Relaxed structures from a DFT study of Ca on Y's site next to Hf on Y's site in Y2O3 (Ia-3)

They can include metastable forms and reference structures, such as a clean host or a free molecule. Learned potentials proposed many of the starting structures, and made any amorphous part.

A periodic cell (CaHfO96Y62, charge -1, net moment 1 μB), relaxed in DD-r2SCAN (26.7% exact exchange):
160
Lattice="0 -10.5661 -10.5661 10.5661 0 10.5661 -10.5661 -10.5661 0" pbc="T T T"
O -1.596 -11.827 -9.426
O -4.122 -14.257 -9.303
O -6.507 -17.126 -9.021
Y -8.017 -18.596 -8.014
Y -0.29 -10.507 -8.002
Y -4.95 -15.877 -7.932
Y -2.625 -13.2 -7.923
O -6.554 -14.715 -6.912
O -4.014 -11.718 -6.887
O 1.25 -9.436 -6.792
O -6.462 -19.554 -6.587
O -1.147 -12.164 -6.556
O -4.173 -17.391 -6.533
O -8.969 -17.141 -6.466
O -3.68 -14.57 -6.45
O -1.607 -9.287 -6.445
Y -5.276 -13.213 -5.632
Y -0.001 -7.93 -5.613
Y -2.644 -16.199 -5.293
Y -7.923 -15.527 -5.296
Y -2.626 -10.905 -5.296
Y 2.648 -10.234 -5.273
Y -5.284 -18.484 -4.967
Y -0.005 -13.213 -4.945
O -3.683 -19.863 -4.128
O -6.889 -17.122 -4.125
O -1.603 -14.583 -4.111
O 1.602 -11.844 -4.112
O -3.673 -9.293 -4.095
O -1.151 -17.459 -3.995
O -6.441 -14.254 -4.027
O -4.136 -12.158 -4.014
O 1.15 -8.962 -3.988
O -1.166 -6.884 -4.001
O -4.019 -17.016 -3.663
O -9.295 -14.701 -3.685
O 1.273 -14.703 -3.671
O -1.268 -11.723 -3.684
O 4.017 -9.41 -3.682
Y -2.627 -18.488 -2.628
Y -5.626 -15.85 -2.643
Y -0.337 -15.87 -2.622
Y -7.921 -13.197 -2.634
Y -2.643 -13.202 -2.639
Y 2.638 -13.218 -2.637
Y -4.954 -10.561 -2.625
Y 0.336 -10.569 -2.639
Y 5.63 -10.561 -2.649
Y -2.648 -7.904 -2.627
Y 2.644 -7.93 -2.639
Y -0.338 -5.284 -2.636
O -1.255 -19.994 -1.595
O 1.317 -17.017 -1.595
O -4.021 -14.677 -1.599
O -6.563 -11.712 -1.605
O 4.014 -11.73 -1.603
O -1.301 -9.41 -1.616
O 1.27 -6.442 -1.603
O -1.158 -14.246 -1.263
O -9.421 -12.164 -1.258
O 1.153 -12.175 -1.264
O 6.436 -8.966 -1.266
O 4.128 -6.885 -1.268
O -1.165 -3.692 -1.27
O -6.886 -14.578 -1.156
O 3.696 -14.607 -1.152
O -3.691 -11.799 -1.156
O 6.878 -11.835 -1.161
O 1.596 -9.308 -1.153
O -4.211 -8.867 -1.198
O -1.582 -17.126 -1.136
O -1.596 -6.551 -1.144
Y 0.066 -18.573 -0.289
Y -5.302 -13.182 -0.342
Y 5.289 -13.207 -0.345
Y -0.002 -7.938 -0.331
Y 2.653 -16.205 0.014
Y -2.64 -15.512 -0.004
Y 2.636 -10.915 0.002
Y -2.642 -10.193 0.028
Y 7.915 -10.214 0.002
Y 2.64 -5.633 0
Y -2.655 -4.946 -0.01
Y -8.009 -10.856 0.055
Y 5.28 -7.924 0.345
Y -0.005 -13.205 0.35
Hf -5.263 -7.927 0.362
Y 0.002 -2.661 0.353
O -6.724 -9.237 1.026
O -3.844 -6.586 0.997
O 1.619 -14.572 1.15
O 3.676 -9.303 1.15
O -1.622 -11.835 1.152
O -1.12 -9.017 1.234
O 6.87 -6.541 1.159
O 1.609 -4.043 1.158
O 1.152 -17.369 1.257
O -4.139 -14.237 1.266
O 4.128 -12.173 1.263
O -6.456 -12.136 1.272
O 9.305 -8.918 1.26
O 1.159 -6.896 1.269
O -4.096 -9.335 1.501
O -1.271 -14.69 1.6
O 1.266 -11.728 1.603
O 6.523 -9.407 1.606
O 4.017 -6.437 1.601
O -1.276 -4.145 1.595
O 1.257 -1.27 1.645
Y 0.34 -15.846 2.646
Y -2.64 -13.206 2.637
Y 2.639 -13.206 2.64
Y -5.604 -10.554 2.626
Y 4.936 -10.569 2.639
Y -0.35 -10.548 2.647
Ca -2.631 -7.912 2.646
Y 2.644 -7.926 2.641
Y 5.626 -5.277 2.64
Y 2.65 -2.662 2.646
Y 7.904 -7.921 2.65
Y 0.344 -5.295 2.656
O -4.007 -11.698 3.66
O 1.289 -9.413 3.666
O -1.232 -6.386 3.738
O 9.292 -6.431 3.693
O 4.028 -4.139 3.702
O 1.165 -14.251 4.017
O -1.156 -12.193 4.011
O 4.141 -8.965 4.015
O 6.426 -6.868 4.028
O 1.17 -3.696 4.03
O 3.685 -11.842 4.124
O 1.635 -6.555 4.127
O 6.889 -4.006 4.128
O 3.695 -1.276 4.13
O -1.546 -9.331 4.168
Y -0.012 -7.918 4.929
Y 5.288 -2.637 4.943
Y -2.625 -10.896 5.275
Y 2.644 -10.22 5.272
Y 7.925 -5.619 5.285
Y 2.648 -4.946 5.294
Y 0.003 -13.213 5.624
Y 5.292 -7.926 5.632
O 1.606 -11.837 6.431
O 8.968 -4.017 6.442
O 1.179 -8.956 6.527
O 3.706 -6.546 6.467
O 6.442 -1.6 6.547
O 4.142 -3.685 6.565
O -1.263 -11.73 6.876
O 4.03 -9.412 6.866
O 6.555 -6.431 6.89
Y 0.352 -10.563 7.905
Y 2.656 -7.943 7.914
Y 4.954 -5.29 7.941
Y 7.932 -2.633 7.922
O 6.556 -4.119 8.955
O 1.64 -9.316 9.3
O 4.223 -6.966 9.379

A periodic cell (CaHfO96Y62), relaxed in r2SCAN:
160
Lattice="0 -10.6089 -10.6089 10.6089 0 10.6089 -10.6089 -10.6089 0" pbc="T T T"
O -1.606 -11.88 -9.45
O -4.14 -14.288 -9.338
O -6.592 -17.081 -9
Y -7.951 -18.567 -7.956
Y -4.956 -15.927 -7.959
Y -2.655 -13.264 -7.958
Y -0.346 -10.61 -7.957
O -6.583 -14.742 -6.916
O -4.034 -11.759 -6.903
O 1.274 -9.451 -6.908
O -6.453 -19.621 -6.585
O -1.159 -12.213 -6.576
O -4.199 -17.468 -6.544
O -9.002 -17.185 -6.465
O -3.693 -14.619 -6.461
O -1.614 -9.331 -6.462
Y 0.003 -7.957 -5.654
Y -5.304 -13.261 -5.648
Y -2.662 -16.263 -5.317
Y -7.951 -15.567 -5.307
Y -2.652 -10.952 -5.308
Y 2.655 -10.266 -5.304
Y -5.301 -18.553 -4.962
Y -0.002 -13.268 -4.961
O -3.699 -19.943 -4.142
O -6.922 -17.183 -4.134
O -1.615 -14.627 -4.128
O 1.606 -11.885 -4.138
O -3.69 -9.332 -4.132
O -1.162 -17.526 -4.011
O -6.46 -14.304 -4.026
O -4.147 -12.21 -3.997
O 1.142 -9.006 -4.022
O -1.156 -6.921 -4.028
O -4.033 -17.073 -3.664
O 1.274 -14.759 -3.696
O -9.331 -14.748 -3.695
O -1.272 -11.76 -3.701
O 4.019 -9.453 -3.691
Y -0.347 -15.919 -2.652
Y -7.95 -13.257 -2.653
Y 2.655 -13.27 -2.651
Y 5.647 -10.608 -2.654
Y -2.641 -7.954 -2.656
Y 2.648 -7.957 -2.651
Y -0.34 -5.301 -2.65
Y -2.655 -18.565 -2.65
Y -5.647 -15.909 -2.645
Y -2.628 -13.249 -2.644
Y -4.939 -10.596 -2.642
Y 0.342 -10.626 -2.649
O -1.272 -20.063 -1.605
O 1.28 -17.076 -1.608
O -4.028 -14.71 -1.602
O -6.548 -11.763 -1.6
O 4.024 -11.769 -1.606
O 1.269 -6.468 -1.602
O -1.35 -9.551 -1.527
O -1.157 -14.303 -1.269
O -9.44 -12.217 -1.275
O 1.157 -12.226 -1.278
O 6.459 -9.003 -1.269
O 4.14 -6.91 -1.271
O -1.155 -3.701 -1.279
O 3.7 -14.65 -1.158
O 6.913 -11.883 -1.16
O 1.58 -9.34 -1.16
O -4.045 -9.041 -1.223
O -1.601 -6.597 -1.166
O -1.609 -17.184 -1.146
O -6.905 -14.629 -1.143
O -3.607 -11.79 -1.078
Y 0 -18.567 -0.344
Y 5.307 -13.262 -0.344
Y -5.297 -13.243 -0.334
Y -0.012 -7.968 -0.331
Y 2.653 -16.264 0.004
Y -2.654 -15.561 0.001
Y -7.957 -10.954 0.004
Y 2.644 -10.955 0.002
Y 7.955 -10.264 0
Hf -2.648 -10.24 0.013
Y 2.645 -5.648 0.003
Y -2.665 -4.974 0.008
Y -0.01 -13.248 0.34
Y -5.288 -7.961 0.344
Y 5.301 -7.957 0.344
Y -0.003 -2.657 0.344
O 1.596 -14.635 1.146
O -1.71 -11.809 1.061
O -3.757 -6.563 1.112
O -6.903 -9.341 1.167
O 3.693 -9.336 1.153
O -1.236 -9.107 1.163
O 6.91 -6.573 1.16
O 1.604 -4.035 1.159
O 1.154 -17.521 1.276
O -4.156 -14.304 1.274
O -6.471 -12.227 1.278
O 4.131 -12.216 1.272
O 9.448 -8.997 1.277
O 1.132 -6.938 1.278
O -3.989 -9.621 1.435
O -1.282 -14.719 1.608
O 1.239 -11.769 1.6
O 6.576 -9.448 1.612
O 4.023 -6.461 1.607
O -1.278 -4.144 1.605
O 1.274 -1.159 1.609
Y 0.341 -15.908 2.649
Y -2.68 -13.245 2.645
Y -5.643 -10.624 2.641
Y -0.375 -10.579 2.65
Y 2.644 -13.258 2.652
Y 4.955 -10.61 2.651
Ca -2.664 -7.95 2.659
Y 2.649 -7.957 2.656
Y 7.954 -7.956 2.65
Y 0.327 -5.313 2.668
Y 5.643 -5.305 2.653
Y 2.645 -2.66 2.654
O -4.034 -11.76 3.703
O 1.276 -9.454 3.674
O 9.332 -6.457 3.694
O -1.248 -6.423 3.75
O 4.031 -4.145 3.7
O 1.158 -14.308 4.027
O -1.161 -12.232 3.991
O 4.148 -9 4.032
O 6.462 -6.908 4.035
O 1.159 -3.696 4.034
O 3.691 -11.881 4.142
O 1.628 -6.581 4.141
O 6.916 -4.022 4.137
O 3.696 -1.276 4.142
O -1.559 -9.366 4.172
Y -0.022 -7.95 4.954
Y 5.303 -2.649 4.966
Y -2.643 -10.939 5.301
Y 2.648 -10.259 5.3
Y 7.959 -5.646 5.302
Y 2.653 -4.965 5.304
Y -0.001 -13.26 5.64
Y 5.305 -7.957 5.65
O 1.613 -11.884 6.461
O 3.704 -6.581 6.466
O 9.004 -4.033 6.459
O 1.167 -9.002 6.577
O 4.149 -3.7 6.582
O 6.462 -1.61 6.583
O -1.269 -11.771 6.903
O 4.046 -9.454 6.923
O 6.59 -6.476 6.926
Y 0.347 -10.608 7.952
Y 2.65 -7.96 7.954
Y 4.964 -5.308 7.963
Y 7.958 -2.651 7.957
O 6.581 -4.144 8.996
O 4.166 -6.94 9.332
O 1.612 -9.337 9.452

A periodic cell (CaHfO96Y62, charge -1, net moment 1 μB), relaxed in r2SCAN:
160
Lattice="0 -10.6089 -10.6089 10.6089 0 10.6089 -10.6089 -10.6089 0" pbc="T T T"
O -1.603 -11.877 -9.465
O -4.14 -14.316 -9.339
O -6.535 -17.191 -9.059
Y -8.047 -18.67 -8.045
Y -4.972 -15.943 -7.964
Y -2.636 -13.254 -7.955
Y -0.293 -10.55 -8.031
O -6.583 -14.777 -6.94
O -4.028 -11.764 -6.915
O 1.257 -9.476 -6.821
O -6.485 -19.635 -6.615
O -4.19 -17.463 -6.563
O -1.15 -12.214 -6.585
O -9.007 -17.211 -6.489
O -3.695 -14.628 -6.474
O -1.614 -9.323 -6.469
Y -5.298 -13.267 -5.654
Y -0.001 -7.962 -5.634
Y -2.656 -16.263 -5.315
Y -7.956 -15.591 -5.318
Y -2.638 -10.948 -5.317
Y 2.659 -10.277 -5.295
Y -5.305 -18.559 -4.989
Y -0.005 -13.266 -4.966
O -3.699 -19.941 -4.147
O -6.917 -17.194 -4.144
O -1.609 -14.64 -4.13
O 1.609 -11.894 -4.131
O -3.688 -9.329 -4.114
O -1.153 -17.529 -4.009
O -6.465 -14.312 -4.041
O -4.155 -12.208 -4.028
O 1.153 -8.998 -4.002
O -1.169 -6.912 -4.015
O -4.033 -17.083 -3.679
O -9.331 -14.763 -3.7
O 1.28 -14.765 -3.686
O -1.275 -11.768 -3.699
O 4.032 -9.45 -3.696
Y -5.648 -15.915 -2.654
Y 5.652 -10.604 -2.66
Y -2.638 -18.563 -2.64
Y -0.337 -15.934 -2.633
Y -7.953 -13.251 -2.645
Y -2.653 -13.256 -2.65
Y 2.649 -13.271 -2.648
Y -4.974 -10.604 -2.635
Y 0.337 -10.611 -2.649
Y 2.655 -7.962 -2.65
Y -2.658 -7.935 -2.637
Y -0.338 -5.305 -2.647
O -1.262 -20.076 -1.602
O 1.324 -17.083 -1.602
O -4.035 -14.739 -1.606
O -6.592 -11.757 -1.612
O 4.028 -11.776 -1.609
O -1.308 -9.45 -1.623
O 1.278 -6.466 -1.609
O -1.161 -14.303 -1.27
O -9.46 -12.213 -1.265
O 1.156 -12.224 -1.271
O 6.46 -9.002 -1.273
O 4.148 -6.913 -1.275
O -1.168 -3.707 -1.277
O 3.711 -14.665 -1.155
O -6.914 -14.635 -1.158
O 6.907 -11.885 -1.164
O -3.706 -11.849 -1.159
O 1.602 -9.344 -1.155
O -4.23 -8.902 -1.205
O -1.59 -17.196 -1.139
O -1.602 -6.58 -1.146
Y 0.065 -18.645 -0.292
Y 5.311 -13.261 -0.345
Y -5.322 -13.236 -0.343
Y -0.003 -7.971 -0.331
Y 2.665 -16.27 0.014
Y -2.65 -15.575 -0.005
Y 2.647 -10.959 0.002
Y 7.948 -10.257 0.002
Y -2.653 -10.234 0.029
Y 2.651 -5.655 0
Y -2.666 -4.967 -0.009
Y -8.038 -10.902 0.055
Y 5.302 -7.956 0.346
Y -0.005 -13.258 0.351
Hf -5.284 -7.959 0.361
Y 0.002 -2.671 0.353
O -6.751 -9.272 1.027
O -3.858 -6.616 1.001
O 1.625 -14.63 1.152
O -1.629 -11.884 1.155
O 3.691 -9.338 1.153
O -1.124 -9.052 1.242
O 6.899 -6.57 1.162
O 1.616 -4.056 1.16
O 1.155 -17.441 1.264
O -4.158 -14.294 1.273
O -6.48 -12.185 1.279
O 4.147 -12.222 1.271
O 9.349 -8.955 1.266
O 1.162 -6.924 1.276
O -4.11 -9.374 1.508
O -1.278 -14.751 1.607
O 1.273 -11.773 1.609
O 6.553 -9.447 1.613
O 4.032 -6.462 1.607
O -1.283 -4.164 1.601
O 1.264 -1.268 1.65
Y -2.651 -13.26 2.648
Y -5.625 -10.596 2.637
Y 4.957 -10.612 2.65
Y 0.34 -15.91 2.657
Y 2.65 -13.26 2.65
Y -0.351 -10.59 2.658
Y 2.655 -7.958 2.652
Y 7.937 -7.953 2.661
Ca -2.642 -7.944 2.656
Y 0.344 -5.317 2.667
Y 5.648 -5.298 2.651
Y 2.661 -2.672 2.657
O -4.021 -11.743 3.674
O 1.295 -9.453 3.682
O 9.327 -6.456 3.707
O 4.042 -4.158 3.716
O -1.241 -6.412 3.752
O 1.168 -14.308 4.031
O -1.159 -12.242 4.026
O 4.16 -9.001 4.029
O 6.449 -6.896 4.042
O 1.172 -3.71 4.044
O 3.699 -11.892 4.143
O 1.641 -6.583 4.146
O 6.917 -4.021 4.147
O 3.709 -1.284 4.148
O -1.554 -9.365 4.184
Y -0.013 -7.95 4.95
Y 5.309 -2.648 4.964
Y -2.635 -10.939 5.296
Y 2.655 -10.263 5.294
Y 7.957 -5.641 5.306
Y 2.659 -4.968 5.315
Y 0.003 -13.266 5.646
Y 5.313 -7.958 5.654
O 1.613 -11.886 6.455
O 3.721 -6.575 6.491
O 9.004 -4.031 6.466
O 1.181 -8.992 6.557
O 4.162 -3.701 6.593
O 6.466 -1.606 6.575
O -1.271 -11.775 6.905
O 4.044 -9.452 6.895
O 6.583 -6.455 6.918
Y 0.353 -10.606 7.938
Y 2.667 -7.976 7.948
Y 4.975 -5.312 7.974
Y 7.963 -2.644 7.954
O 6.584 -4.139 8.991
O 1.645 -9.352 9.345
O 4.242 -6.995 9.413

A periodic cell (CaHfO96Y62, charge +1, net moment 1 μB), relaxed in HSEsol:
160
Lattice="0 -10.511 -10.511 10.511 0 10.511 -10.511 -10.511 0" pbc="T T T"
O -1.591 -11.784 -9.361
O -4.095 -14.166 -9.247
O -6.527 -16.922 -8.923
Y -7.882 -18.392 -7.885
Y -4.911 -15.777 -7.884
Y -2.636 -13.136 -7.875
Y -0.343 -10.51 -7.883
O -6.521 -14.604 -6.846
O -3.999 -11.655 -6.837
O 1.263 -9.361 -6.845
O -6.39 -19.431 -6.525
O -4.125 -17.293 -6.464
O -1.153 -12.1 -6.516
O -8.92 -17.025 -6.411
O -3.673 -14.478 -6.392
O -1.596 -9.247 -6.407
Y -5.265 -13.128 -5.59
Y 0.002 -7.882 -5.604
Y -7.882 -15.423 -5.258
Y -2.629 -10.849 -5.257
Y 2.628 -10.165 -5.255
Y -2.731 -16.058 -5.172
Y -5.264 -18.389 -4.908
Y -0.002 -13.131 -4.913
O -3.666 -19.759 -4.105
O -1.17 -17.334 -4.057
O -6.854 -17.023 -4.09
O -1.608 -14.477 -4.074
O 1.589 -11.769 -4.099
O -3.662 -9.245 -4.089
O -6.404 -14.173 -3.985
O -4.106 -12.092 -3.957
O 1.137 -8.922 -3.986
O -1.149 -6.854 -3.991
O -9.247 -14.61 -3.66
O 1.256 -14.611 -3.669
O -1.258 -11.646 -3.669
O 3.986 -9.36 -3.66
O -4.012 -16.92 -3.603
Y -2.636 -18.411 -2.623
Y -5.613 -15.756 -2.606
Y -0.342 -15.758 -2.632
Y -7.877 -13.139 -2.625
Y -2.601 -13.106 -2.605
Y 2.631 -13.14 -2.625
Y -4.894 -10.496 -2.615
Y 0.344 -10.523 -2.625
Y 5.595 -10.516 -2.629
Y -2.618 -7.878 -2.635
Y 2.619 -7.884 -2.626
Y -0.34 -5.253 -2.624
O -1.261 -19.875 -1.596
O 1.266 -16.921 -1.603
O -3.991 -14.568 -1.591
O -6.49 -11.656 -1.583
O 3.989 -11.663 -1.589
O 1.256 -6.411 -1.581
O -1.333 -9.455 -1.507
O -1.143 -14.177 -1.259
O -9.354 -12.108 -1.254
O 1.149 -12.109 -1.265
O 6.408 -8.919 -1.261
O 4.096 -6.847 -1.251
O -1.589 -17.026 -1.172
O 3.667 -14.514 -1.154
O 6.845 -11.774 -1.151
O -4.006 -8.958 -1.207
O -1.587 -6.537 -1.155
O -1.153 -3.673 -1.249
O -6.84 -14.495 -1.129
O -3.579 -11.678 -1.065
O 1.563 -9.252 -1.148
Y -0.001 -18.396 -0.346
Y -5.246 -13.119 -0.332
Y 5.256 -13.141 -0.34
Y -0.012 -7.891 -0.329
Y 2.626 -16.111 0.002
Y -2.63 -15.419 -0.005
Y -7.879 -10.85 0.005
Y 2.619 -10.857 0.001
Y 7.88 -10.172 0.002
Hf -2.621 -10.14 0.007
Y 2.633 -5.606 -0.007
Y -2.645 -4.937 0.009
Y -0.007 -13.128 0.338
Y -5.246 -7.883 0.34
Y 5.253 -7.886 0.347
Y -0.002 -2.623 0.338
O 1.581 -14.499 1.138
O -1.686 -11.697 1.056
O -3.714 -6.514 1.128
O 6.844 -6.515 1.145
O 1.602 -3.985 1.144
O -6.835 -9.25 1.156
O 3.648 -9.246 1.156
O -1.228 -9.014 1.166
O 1.145 -17.356 1.257
O -4.113 -14.177 1.258
O -6.406 -12.102 1.265
O 4.092 -12.099 1.26
O 9.357 -8.922 1.258
O 1.134 -6.861 1.268
O -3.956 -9.52 1.431
O -1.271 -14.582 1.586
O 1.229 -11.661 1.585
O 6.512 -9.361 1.59
O 3.98 -6.411 1.604
O -1.263 -4.146 1.624
O 1.263 -1.148 1.59
Y 0.337 -15.761 2.624
Y -2.655 -13.126 2.617
Y 2.62 -13.14 2.625
Y -5.593 -10.521 2.62
Y -0.37 -10.494 2.62
Y 4.909 -10.513 2.624
Ca -2.7 -7.952 2.628
Y 2.625 -7.896 2.629
Y 7.883 -7.883 2.625
Y 5.595 -5.257 2.628
Y 0.415 -5.2 2.593
Y 2.641 -2.609 2.633
O -3.995 -11.651 3.67
O 1.269 -9.378 3.662
O 9.246 -6.402 3.66
O -1.277 -6.247 3.708
O 3.989 -4.109 3.667
O 1.149 -14.177 3.991
O -1.155 -12.109 3.957
O 4.099 -8.917 3.997
O 6.406 -6.845 3.996
O 1.169 -3.645 3.993
O 3.66 -11.771 4.101
O -1.537 -9.261 4.137
O 1.501 -6.517 4.114
O 6.849 -3.986 4.095
O 3.671 -1.257 4.103
Y 5.258 -2.627 4.918
Y 0.02 -7.968 4.961
Y -2.622 -10.849 5.256
Y 2.646 -10.185 5.259
Y 7.886 -5.596 5.252
Y 2.624 -4.908 5.264
Y -0.001 -13.141 5.591
Y 5.259 -7.882 5.597
O 1.597 -11.776 6.413
O 3.656 -6.525 6.395
O 8.922 -3.997 6.407
O 1.152 -8.933 6.522
O 4.1 -3.671 6.515
O 6.407 -1.596 6.521
O -1.257 -11.667 6.841
O 4.006 -9.366 6.858
O 6.522 -6.419 6.857
Y 0.342 -10.531 7.894
Y 2.637 -7.887 7.893
Y 4.915 -5.256 7.884
Y 7.882 -2.633 7.888
O 6.516 -4.111 8.919
O 4.124 -6.873 9.241
O 1.593 -9.253 9.358

A periodic cell (CaHfO96Y62), relaxed in HSEsol:
160
Lattice="0 -10.511 -10.511 10.511 0 10.511 -10.511 -10.511 0" pbc="T T T"
O -1.589 -11.769 -9.36
O -4.099 -14.157 -9.253
O -6.53 -16.927 -8.919
Y -7.878 -18.396 -7.882
Y -4.908 -15.779 -7.886
Y -2.63 -13.141 -7.884
Y -0.345 -10.512 -7.884
O -6.521 -14.604 -6.85
O -3.998 -11.653 -6.838
O 1.261 -9.361 -6.843
O -6.397 -19.442 -6.523
O -4.159 -17.305 -6.481
O -1.151 -12.099 -6.514
O -8.92 -17.026 -6.408
O -3.661 -14.485 -6.404
O -1.597 -9.246 -6.404
Y -5.255 -13.138 -5.598
Y 0.003 -7.884 -5.604
Y -2.638 -16.115 -5.267
Y -7.878 -15.421 -5.258
Y -2.627 -10.854 -5.259
Y 2.63 -10.169 -5.255
Y -5.252 -18.381 -4.913
Y -0.002 -13.146 -4.913
O -3.667 -19.76 -4.101
O -6.856 -17.023 -4.093
O -1.598 -14.494 -4.087
O 1.589 -11.774 -4.097
O -3.658 -9.247 -4.091
O -1.154 -17.362 -3.975
O -6.403 -14.173 -3.99
O -4.106 -12.095 -3.962
O 1.135 -8.924 -3.986
O -1.148 -6.855 -3.992
O -9.246 -14.609 -3.663
O 1.261 -14.62 -3.663
O -1.26 -11.654 -3.668
O 3.983 -9.363 -3.659
O -3.997 -16.918 -3.632
Y -2.63 -18.394 -2.625
Y -5.597 -15.762 -2.621
Y -0.347 -15.772 -2.628
Y -7.877 -13.135 -2.629
Y -2.604 -13.127 -2.62
Y 2.63 -13.147 -2.626
Y -4.892 -10.499 -2.618
Y 0.342 -10.527 -2.626
Y 5.597 -10.51 -2.629
Y -2.617 -7.88 -2.632
Y 2.624 -7.883 -2.626
Y -0.339 -5.252 -2.626
O -1.259 -19.876 -1.588
O 1.267 -16.921 -1.591
O -3.992 -14.573 -1.586
O -6.487 -11.657 -1.584
O 3.988 -11.663 -1.59
O 1.257 -6.411 -1.586
O -1.334 -9.456 -1.516
O -1.15 -14.173 -1.257
O -9.35 -12.102 -1.263
O 1.149 -12.111 -1.265
O 6.402 -8.922 -1.256
O 4.099 -6.845 -1.258
O -1.147 -3.668 -1.266
O 6.847 -11.772 -1.151
O 1.564 -9.254 -1.152
O -4.007 -8.959 -1.212
O -1.585 -6.535 -1.158
O -1.592 -17.025 -1.139
O -6.84 -14.495 -1.135
O 3.667 -14.515 -1.15
O -3.578 -11.684 -1.073
Y 0 -18.396 -0.343
Y -5.249 -13.122 -0.334
Y 5.258 -13.139 -0.343
Y -0.01 -7.893 -0.331
Y 2.629 -16.116 0.004
Y -2.63 -15.416 0.001
Y -7.884 -10.855 0.004
Y 2.62 -10.856 0.002
Y 7.882 -10.168 0
Hf -2.624 -10.142 0.011
Y 2.621 -5.598 0.003
Y -2.64 -4.925 0.008
Y -0.01 -13.126 0.339
Y -5.241 -7.887 0.345
Y 5.252 -7.883 0.343
Y -0.003 -2.632 0.343
O 1.58 -14.5 1.138
O -1.691 -11.702 1.056
O 3.66 -9.251 1.145
O -3.724 -6.5 1.103
O -6.839 -9.255 1.159
O -1.224 -9.023 1.152
O 6.845 -6.512 1.152
O 1.588 -3.998 1.151
O 1.146 -17.358 1.264
O -4.115 -14.174 1.261
O -6.413 -12.112 1.265
O 4.09 -12.101 1.259
O 9.358 -8.916 1.265
O 1.126 -6.871 1.265
O -3.957 -9.525 1.424
O -1.269 -14.582 1.591
O 1.228 -11.663 1.584
O 6.515 -9.358 1.595
O 3.987 -6.404 1.591
O -1.265 -4.103 1.588
O 1.261 -1.151 1.592
Y 0.34 -15.761 2.624
Y -2.655 -13.123 2.621
Y 2.619 -13.135 2.628
Y -5.594 -10.525 2.618
Y -0.373 -10.482 2.626
Y 4.907 -10.512 2.626
Ca -2.64 -7.876 2.637
Y 2.625 -7.883 2.631
Y 7.881 -7.883 2.626
Y 0.327 -5.263 2.643
Y 5.593 -5.256 2.628
Y 2.621 -2.635 2.629
O 1.263 -9.364 3.642
O -3.998 -11.655 3.67
O -1.235 -6.365 3.718
O 9.247 -6.401 3.662
O 3.995 -4.104 3.667
O 1.15 -14.178 3.991
O -1.153 -12.118 3.956
O 4.107 -8.919 3.996
O 6.405 -6.843 3.998
O 1.151 -3.664 3.998
O 3.659 -11.77 4.101
O -1.542 -9.282 4.132
O 1.611 -6.52 4.101
O 6.85 -3.987 4.097
O 3.663 -1.264 4.101
Y -0.021 -7.876 4.906
Y 5.254 -2.625 4.918
Y -2.619 -10.841 5.252
Y 2.624 -10.162 5.251
Y 7.886 -5.596 5.253
Y 2.628 -4.917 5.255
Y -0.001 -13.137 5.59
Y 5.256 -7.884 5.6
O 1.597 -11.773 6.404
O 3.672 -6.52 6.409
O 8.922 -3.996 6.402
O 1.159 -8.92 6.516
O 4.108 -3.668 6.521
O 6.405 -1.594 6.521
O -1.256 -11.665 6.838
O 4.009 -9.364 6.857
O 6.528 -6.419 6.86
Y 0.346 -10.51 7.879
Y 2.626 -7.886 7.881
Y 4.916 -5.259 7.889
Y 7.885 -2.627 7.883
O 6.519 -4.103 8.914
O 4.124 -6.874 9.247
O 1.596 -9.252 9.361
